DFT results

* tetragonal Pt6CuIn (space group P4/mmm): DFT-r2SCAN 400–700 nm absorption cross section per volume of a sphere in water in the small-particle limit 15 μm²/μm³, 700–1350 nm absorption cross section per volume of a sphere in water in the small-particle limit 3.7 μm²/μm³
* monoclinic Sn4As3Se (space group C2/m): r2SCAN+rVV10 400–700 nm absorption cross section per volume of a sphere in water in the small-particle limit 8.2 μm²/μm³, 700–1350 nm absorption cross section per volume of a sphere in water in the small-particle limit 5.5 μm²/μm³
* tetragonal Ca2GaGe2 (space group P4/mbm): DFT-r2SCAN 400–700 nm absorption cross section per volume of a sphere in water in the small-particle limit 15 μm²/μm³, 700–1350 nm absorption cross section per volume of a sphere in water in the small-particle limit 6.9 μm²/μm³
* hexagonal CaPd4In6 (space group P-6m2): DFT-r2SCAN 400–700 nm absorption cross section per volume of a sphere in water in the small-particle limit 23 μm²/μm³, 700–1350 nm absorption cross section per volume of a sphere in water in the small-particle limit 3.2 μm²/μm³